Computed values

We ran r2SCAN meta-GGA on the (1 1 8) surface of Mg3Pt17Ga4 (space group I4/mmm, tetragonal) and found that its surface energy is 1.6 J/m².
We ran r2SCAN meta-GGA on the (4 2 -1) surface of MgMo9Zn7Al18Ge (space group P1, triclinic) and found that its surface energy is 1.8 J/m².
We ran r2SCAN meta-GGA on the (1 1 6) surface of V2Ru (space group I4/mmm, tetragonal) and found that its surface energy is 3.2 J/m².
When the (0 1 0) surface of Cs2Cd3S4 (space group Ibam, orthorhombic) is calculated with r²SCAN+rVV10, the surface energy is 0.4 J/m².
When the (100) surface of anatase HfO2 (space group I41/amd) is calculated with r2SCAN meta-GGA, the surface energy is 1.2 J/m².
When the (1 0 0) surface of BaPbSe2 (space group P21/c, monoclinic) is calculated with r2SCAN meta-GGA, the surface energy is 0.3 J/m².
When the (01-12) surface of KGd2H2S2 (space group R-3m, rhombohedral) is calculated with r2SCAN meta-GGA, the surface energy is 0.7 J/m².
We ran r2SCAN meta-GGA on the (0 0 1) surface of La7Mg5Hf3TaO24 (space group P1, triclinic) and found that its surface energy is 1.3 J/m².
When the (2 1 1) surface of ReCo8 (space group I4/mmm, tetragonal) is calculated with r2SCAN meta-GGA, the surface energy is 2.8 J/m².
When the (1 1 1) surface of TaIrB3 (space group Cmcm, orthorhombic) is calculated with r2SCAN meta-GGA, the surface energy is 1.8 J/m².
When the (0001) surface of SrMg2N2 (space group P-3m1, trigonal) is calculated with r2SCAN meta-GGA, the surface energy is 1.1 J/m².
When the (1 1 0) surface of Rh2Pd6ZnIn7 (space group Fd-3m, cubic) is calculated with r²SCAN+rVV10, the surface energy is 1.3 J/m².
We ran r²SCAN+rVV10 on the (0 0 1) surface of TiNiAu (space group P4/nmm, tetragonal) (treated as non-magnetic) and found that its surface energy is 1.9 J/m².
When the (1 1 1) surface of Zn24Be3S26 (space group Cm, monoclinic) is calculated with r2SCAN meta-GGA, the surface energy is 0.5 J/m².
We ran r²SCAN+rVV10 on the (01-18) surface of CdInPS (space group R3m) and found that its surface energy is 0.7 J/m².
We ran r2SCAN meta-GGA on the (010) surface of Rb3VO4 (space group Pnma) and found that its surface energy is 0.3 J/m².
When the (10-16) surface of Ba4CuAsS3 (space group P63/mmc) is calculated with r2SCAN meta-GGA, the surface energy is 0.7 J/m².
When the (100) surface of Zr24IrO47 (space group P1) is calculated with r2SCAN meta-GGA, the surface energy is 1.5 J/m².
We ran r2SCAN meta-GGA on the (0001) surface of Ni6Pb3As5 (space group P-3m1, trigonal) (treated as non-magnetic) and found that its surface energy is 0.2 J/m².
When the (3 3 1) surface of RhSnSb (space group F-43m, cubic) is calculated with r2SCAN meta-GGA, the surface energy is 0.6 J/m².
When the (001) surface of La2Lu3YMoSb2 (space group Amm2) is calculated with r2SCAN meta-GGA, the surface energy is 1.0 J/m².
We ran r²SCAN+rVV10 on the (01-15) surface of BAs (space group R-3m, rhombohedral) and found that its surface energy is 1.6 J/m².
When the (11-21) surface of La2SnO (space group P3121, trigonal) is calculated with r2SCAN meta-GGA, the surface energy is 0.8 J/m².
We ran r2SCAN meta-GGA on the (0001) surface of Na8Bi3Nb5O24 (space group R3, rhombohedral) and found that its surface energy is 0.4 J/m².